[r²SCAN] tetragonal YZrN2 (P4/mmm): mean density of states in a window of roughly ±0.2 eV centred on EF = 0.223 states/eV per atom, avg. Fermi velocity vF = 8.957 10⁵ m/s
[HISS] tetragonal ScPd4Au3 (I4/mmm), (100) surface, 10.2 Å film: mean density of states in a window of roughly ±0.2 eV centred on EF = 0.204 states/eV per atom
[r2SCAN+rVV10] IrRh2CoAl4 (R-3m), (11-20) surface, 10.4 Å film: mean density of states in a window of roughly ±0.2 eV centred on EF = 0.484 states/eV per atom
[HSE06] tetragonal Zr4Ru (I4/m), (110) surface, 11.0 Å film: mean density of states in a window of roughly ±0.2 eV centred on EF = 0.729 states/eV per atom
[HSE03] tetragonal MgSc2Ir (P4/mmm), (110) surface, 17.6 Å film (remark: doubtful): mean density of states in a window of roughly ±0.2 eV centred on EF = 0.492 states/eV per atom
[optB88-vdW] orthorhombic TiMoAl2 (Imm2), (010) surface, 12.6 Å film: mean density of states in a window of roughly ±0.2 eV centred on EF = 0.693 states/eV per atom
[LDA] cubic VCr (Fd-3m), (111) surface, 16.6 Å film: mean density of states in a window of roughly ±0.2 eV centred on EF = 0.886 states/eV per atom
[HSE06] orthorhombic Rh6Zn5B (Immm), (001) surface, 18.4 Å film: mean density of states in a window of roughly ±0.2 eV centred on EF = 0.337 states/eV per atom
[HSEsol] RuCo2Al, (110) film, about 8 Å thick, with Pt for the outermost Al: mean density of states in a window of roughly ±0.2 eV centred on EF = 0.364 states/eV per atom, spin polarization P close to the Fermi level = -37.20 %, maximum spin magnetic moment on a single atom = 2.200 Bohr magnetons
[r²SCAN] tetragonal FeCuO (P4/nmm), (110) surface, 8.0 Å film (remark: not the ground state): mean density of states in a window of roughly ±0.2 eV centred on EF = 0.408 states/eV per atom, spin polarization P close to the Fermi level = -55.59 %, maximum spin magnetic moment on a single atom = 3.606 Bohr magnetons
[HSE06] Mg4Cu5Zn (P4/mmm), (110) surface, 4.4 Å film (remark: doubtful): mean density of states in a window of roughly ±0.2 eV centred on EF = 0.372 states/eV per atom
[PBEsol] orthorhombic La3Al2Sn2 (Immm): mean density of states in a window of roughly ±0.2 eV centred on EF = 0.952 states/eV per atom
[HSE06] orthorhombic Ta2Pd (Fmmm), (100) surface, 12.7 Å film: mean density of states in a window of roughly ±0.2 eV centred on EF = 0.615 states/eV per atom
[PBEsol] RaMnSbF (P4/nmm), (100) surface, 9.0 Å film (remark: not the ground state): mean density of states in a window of roughly ±0.2 eV centred on EF = 0.522 states/eV per atom, spin polarization P close to the Fermi level = -16.46 %, maximum spin magnetic moment on a single atom = 3.359 Bohr magnetons
[optB88-vdW] tetragonal TaNb2Si2 (P4/mbm): mean density of states in a window of roughly ±0.2 eV centred on EF = 0.603 states/eV per atom
[PBEsol] monoclinic ruthenium dioxide (C2/m): mean density of states in a window of roughly ±0.2 eV centred on EF = 0.536 states/eV per atom